First-principles data

formula, case, theory, remark, "shift of the vacuum level from the unmodified surface, relative to the potential deep in the slab [eV]"
"α-cristobalite SiO2(101) in reconstructed form, with surface NH2, after F substitution of 0.6 NH2 per nm²", 1.63 nm² slab cell, HSE06//r2SCAN+rVV10, "the surface is metastable, as it has a lower form", 0.26
initially bare anatase TiO2(001) after replacing 3.1 O per nm² with S, 1.28 nm² slab cell, HSE06//r2SCAN+rVV10, the starting surface has a lower form, 1.20
"initially bare rutile GeO2(110), after adsorbing 8.4 HCl per nm²", 1.07 nm² cell, r2SCAN+rVV10, sensitive to the slab's thickness, 0.35
"Si(111), with one H on each top Si atom, after adsorbing 3.5 H per nm²", 1.15 nm² cell, RPBE//r2SCAN+rVV10, "a rebuilt layer, which a real surface needn't reach; r2SCAN+rVV10 missed its lab check on level shifts", 0.01
"GaN(10-10) with OH singly capping each uppermost Ga and H singly capping each uppermost N, at an adsorbed HCl loading of 1.0 per nm²", 0.99 nm² slab cell, r2SCAN+rVV10, "a rebuilt layer, which a real surface needn't reach", 0.05
"Ge(100)-(2×1), with one Cl on each dimer atom, after adsorbing 3.1 O per nm²", 1.28 nm² cell, rev-vdW-DF2//r2SCAN+rVV10, "a rebuilt layer, which a real surface needn't reach; r2SCAN+rVV10 missed its lab check on level shifts", 0.11
"diamond(111), with one H on each top C atom, after replacing 18.3 H per nm² by F", 0.88 nm² cell, HSE06//r2SCAN+rVV10, r2SCAN+rVV10 missed its lab check on level shifts, 4.97
"(0001) surface of hexagonal La2O3, initially bare, after adsorbing 5.8 HF per square nanometre", 1.20 nm² slab cell, rev-vdW-DF2//r2SCAN+rVV10, "a rebuilt layer, which a real surface needn't reach", -1.48